Calculated properties

Compound & System & Method & Result \\
\hline
titanium diselenide & two-dimensional structure, parallel-stacked bilayer, Se on top of Ti & PBE+D3(BJ) & density of states within about 0.2 eV of the Fermi level 0.290 states/eV per atom; binding energy of the two layers 0.461 J/m² \\
HfSeTe & two-dimensional structure, double layer, interlayer rotation 180°, Te–Te eclipsed across the interface & DFT (LDA) & density of states within about 0.2 eV of the Fermi level 0.243 states/eV per atom \\
niobium disulfide & two-dimensional structure, 180°-twisted bilayer with S in the hollow position & DFT (LDA) & density of states within about 0.2 eV of the Fermi level 0.825 states/eV per atom; binding energy of the two layers 0.426 J/m² \\
iron(II) bromide & two-dimensional structure, 180°-twisted bilayer with Br directly above non-interfacial Br & DFT-PBEsol & density of states within about 0.2 eV of the Fermi level 0.901 states/eV per atom; spin polarisation near the Fermi level -100 %; largest spin moment on one atom 3.488 μB \\
tantalum diselenide & two-dimensional structure, parallel bilayer, Se-on-Se stacking & LDA (VWN) & density of states within about 0.2 eV of the Fermi level 0.819 states/eV per atom \\
tantalum disulfide & two-dimensional structure & PBE+D3(BJ) & density of states within about 0.2 eV of the Fermi level 0.746 states/eV per atom \\
vanadium disulfide & two-dimensional structure, double layer, interlayer rotation 180°, S at the V top site & DFT-PBEsol & density of states within about 0.2 eV of the Fermi level 0.638 states/eV per atom; spin polarisation near the Fermi level -15.92 %; largest spin moment on one atom 0.565 μB \\